Simulation summary

Compound & Space group & Case & Method & Remark & Surface energy [J/m2] \\
\hline
orthorhombic Cu$_6$PtO$_8$(011) surface & Pmmm & - & r2SCAN & - & 0.89 \\
Be5Sb2Te4 & I41/amd & (100) surface & r2SCAN & - & 0.53 \\
cubic Sr$_4$Be$_4$Ge$_{19}$(110) surface & I$\bar{4}$3m & - & r2SCAN & perhaps lowered by a distortion & 1.01 \\
monoclinic Mn$_5$O$_8$(001) surface & C2/m & - & r2SCAN & may be polar & 1.12 \\
Ba3SiO & R-3c & (02-21) surface & r2SCAN+rVV10 & - & 0.71 \\
tetragonal calcium titanate(110) surface & - & - & r2SCAN & - & 1.24 \\
Zr5In7Ga5Sn3 & F222 & (101) surface & LDA & - & 1.20 \\
monoclinic (SF$_6$)(F$_2$) & C2/m & (201) facet & r2SCAN+rVV10 & - & 0.10 \\
rhombohedral Cu$_2$SeS(0001) surface & R3m & - & r2SCAN & perhaps lowered by a distortion & 0.10 \\
SrAl2ThO6 & R32 & (02-21) surface & r2SCAN & - & 1.37 \\
hexagonal Rb$_2$BeSiO$_4$(10$\bar{1}$0) surface & P6$_3$mc & different surface termination & r2SCAN & may be polar & 1.15 \\
hexagonal K$_2$Ni$_2$Si$_2$O$_7$(10$\bar{1}$2) surface & P6$_3$/mcm & - & r2SCAN+U & - & 0.79 \\